Simulation summary

diffusion of the interstitial H along the Σ5 (210)[001] symmetric tilt grain boundary in rock-salt TiN
functional: RPBE
remark: not checked against measurements
energy of the defect at the boundary minus that of the same defect in bulk TiN: -2.49 eV